Calculated properties

HSE06 run on ordered GeSe0.25S0.75, two-dimensional crystal (remark: doubtful: it includes the strain energy of another functional's geometry) finished: energy of mixing from GeSe and GeS as such sheets = 7.421 meV/atom